Calculated properties

| crystal | symmetry | theory | remark | result |
|---|---|---|---|---|
| Ag2HgSnTe4 | I-42m | Boltzmann equation in r²SCAN+rVV10 | without scattering by electrons | κ_L,max/κ_L,min at 300 K (r2SCAN, BTE) 1.01; 300 K lattice thermal conductivity (LTC) in the lowest-κ direction from r2SCAN Boltzmann transport calculations 0.70 W/(m K); κ_l,avg (300 K, phonon BTE, r2SCAN) 0.71 W/(m K) |
| Bi₈Ga₇In | F4̄3m, No. 216 | Boltzmann equation in r²SCAN+rVV10 | without scattering by electrons; metallic, and in good metals electrons carry most of the heat; the lattice part leaves out scattering by electrons, so may be too high | κ_L,max/κ_L,min at 300 K (r2SCAN, BTE) 1.00; 300 K lattice thermal conductivity (LTC) in the lowest-κ direction from r2SCAN Boltzmann transport calculations 9.63 W/(m K); r²SCAN+rVV10 κ_l,avg at T = 300 K 9.6 W/(m K) |
| BaCoMgN₂ | C2/m, No. 12 | Boltzmann equation in r²SCAN | without scattering by spins | κ_L,max/κ_L,min at 300 K (r2SCAN, BTE) 1.70; 300 K lattice thermal conductivity (LTC) in the lowest-κ direction from r2SCAN Boltzmann transport calculations 3.40 W/(m K); r2SCAN direction-averaged lattice thermal conductivity κ_L at 300 K 4.62 W/(m K) |
| As₂CaP | P1̄, No. 2 | Boltzmann equation in r²SCAN | without scattering by electrons | κ_L,max/κ_L,min at 300 K (r2SCAN, BTE) 1.81; 300 K lattice thermal conductivity (LTC) in the lowest-κ direction from r2SCAN Boltzmann transport calculations 2.42 W/(m K); r2SCAN direction-averaged lattice thermal conductivity κ_L at 300 K 3.28 W/(m K) |
| Mn2CrSbO6 | P21/c | Boltzmann equation in r²SCAN | without scattering by spins | κ_L,max/κ_L,min at 300 K (r2SCAN, BTE) 1.28; 300 K lattice thermal conductivity (LTC) in the lowest-κ direction from r2SCAN Boltzmann transport calculations 3.81 W/(m K); r2SCAN direction-averaged lattice thermal conductivity κ_L at 300 K 4.22 W/(m K) |
| Ce₃O₆V | R3̄, No. 148 | Boltzmann equation in r²SCAN | without scattering by electrons or spins | κ_L,max/κ_L,min at 300 K (r2SCAN, BTE) 1.35; 300 K lattice thermal conductivity (LTC) in the lowest-κ direction from r2SCAN Boltzmann transport calculations 4.20 W/(m K); κ_l,avg (300 K, phonon BTE, r2SCAN) 5.18 W/(m K); mean phonon thermal conductivity κ_ph at 300 K and 20 nm grain size calculated with the r2SCAN functional 1.89 W/(m K) |
| Ga₂PbTe | I4̄2d, No. 122 | Boltzmann equation in r²SCAN+rVV10 | without scattering by electrons; metallic, and in good metals electrons carry most of the heat; the lattice part leaves out scattering by electrons, so may be too high | κ_L,max/κ_L,min at 300 K (r2SCAN, BTE) 1.21; 300 K lattice thermal conductivity (LTC) in the lowest-κ direction from r2SCAN Boltzmann transport calculations 3.95 W/(m K); r²SCAN+rVV10 κ_l,avg at T = 300 K 4.51 W/(m K) |
| CdMgSe₄Zn₂ | I4̄2m, No. 121 | Boltzmann equation in r²SCAN | - | κ_L,max/κ_L,min at 300 K (r2SCAN, BTE) 1.09; 300 K lattice thermal conductivity (LTC) in the lowest-κ direction from r2SCAN Boltzmann transport calculations 6.98 W/(m K); average frequency-normalised phonon broadening at 300 K at the r2SCAN level 1.0 %; κ_l,avg (300 K, phonon BTE, r2SCAN) 7.41 W/(m K) |
| olivine Fe₂S₄Si | - | Boltzmann equation in r²SCAN | without scattering by spins | κ_L,max/κ_L,min at 300 K (r2SCAN, BTE) 1.86; 300 K lattice thermal conductivity (LTC) in the lowest-κ direction from r2SCAN Boltzmann transport calculations 2.00 W/(m K); κ_l,avg (300 K, phonon BTE, r2SCAN) 2.87 W/(m K); mean phonon thermal conductivity κ_ph at 300 K and 50 nm grain size calculated with the r2SCAN functional 1.7 W/(m K) |
| SiTeY₂ | R3̄m, No. 166 | Boltzmann equation in r²SCAN+rVV10 | without scattering by electrons; metallic, and in good metals electrons carry most of the heat; the lattice part leaves out scattering by electrons, so may be too high | κ_L,max/κ_L,min at 300 K (r2SCAN, BTE) 1.08; 300 K lattice thermal conductivity (LTC) in the lowest-κ direction from r2SCAN Boltzmann transport calculations 14.68 W/(m K); κ_l,avg (300 K, phonon BTE, r2SCAN) 15.09 W/(m K); average κ_lat (r2SCAN+vdW, 300 K, grain size 20 nm) 4.92 W/(m K) |
| Cd₂SeTe | R3m, No. 160 | Boltzmann equation in r²SCAN+rVV10 | - | κ_L,max/κ_L,min at 300 K (r2SCAN, BTE) 1.00; 300 K lattice thermal conductivity (LTC) in the lowest-κ direction from r2SCAN Boltzmann transport calculations 3.43 W/(m K); mean fractional phonon linewidth ⟨Γ/ω⟩ at T = 300 K from vdW-corrected r²SCAN 3.2 %; κ_l,avg (300 K, phonon BTE, r2SCAN) 3.44 W/(m K) |
| CrS₄SnTl | Pm, No. 6 | Boltzmann equation in r²SCAN+rVV10 | without scattering by spins | κ_L,max/κ_L,min at 300 K (r2SCAN, BTE) 6.28; 300 K lattice thermal conductivity (LTC) in the lowest-κ direction from r2SCAN Boltzmann transport calculations 0.82 W/(m K); r²SCAN+rVV10 κ_l,avg at T = 300 K 2.82 W/(m K) |
| Ba₃P₄Zn₂ | C2/m, No. 12 | Boltzmann equation in r²SCAN+rVV10 | without scattering by electrons | κ_L,max/κ_L,min at 300 K (r2SCAN, BTE) 1.41; 300 K lattice thermal conductivity (LTC) in the lowest-κ direction from r2SCAN Boltzmann transport calculations 1.95 W/(m K); κ_l,avg (300 K, phonon BTE, r2SCAN) 2.34 W/(m K) |
| Fe2TiO5 | Cmcm | Boltzmann equation in r²SCAN | without scattering by spins | κ_L,max/κ_L,min at 300 K (r2SCAN, BTE) 1.31; lowest directional κ_L at 300 K (r2SCAN) 6.81 W/(m K); κ_l,avg (300 K, phonon BTE, r2SCAN) 7.83 W/(m K) |
| CrO₄Sb | I4₁md, No. 109 | Boltzmann equation in r²SCAN | without scattering by spins | κ_L,max/κ_L,min at 300 K (r2SCAN, BTE) 1.27; 300 K lattice thermal conductivity (LTC) in the lowest-κ direction from r2SCAN Boltzmann transport calculations 35.36 W/(m K); r2SCAN direction-averaged lattice thermal conductivity κ_L at 300 K 38.58 W/(m K) |
| CsYCdSe3 | Cmcm | Boltzmann equation in r²SCAN+rVV10 | - | κ_L,max/κ_L,min at 300 K (r2SCAN, BTE) 3.04; 300 K lattice thermal conductivity (LTC) in the lowest-κ direction from r2SCAN Boltzmann transport calculations 0.69 W/(m K); mean fractional phonon linewidth ⟨Γ/ω⟩ at T = 300 K from vdW-corrected r²SCAN 2.0 %; κ_l,avg (300 K, phonon BTE, r2SCAN) 1.41 W/(m K) |